crystal & case & functional & remark & lowest-formation-energy charge state with the Fermi level at the valence band edge of amorphous La$_2$O$_3$ [e] & stable charge state at the CBM of amorphous La$_2$O$_3$ [e] \\
\hline
vacant O site near the boundary between non-crystalline La$_2$O$_3$ and non-crystalline SiO$_2$ & within non-crystalline SiO$_2$, 0.3 Å from interface no. 1 & r2SCAN & one site in one model; shallow levels aren't counted & 2 & 0.00 \\
interstitial H atom in the vicinity of the a-La$_2$O$_3$/a-HfO$_2$ interface & host a-La$_2$O$_3$, depth from interface 1: 0.1 Å, bonded neighbors: 1 O at q = +1, 1 Hf and 2 La at q = -1 & r2SCAN & one site in one model; shallow levels aren't counted & 1 & -1 \\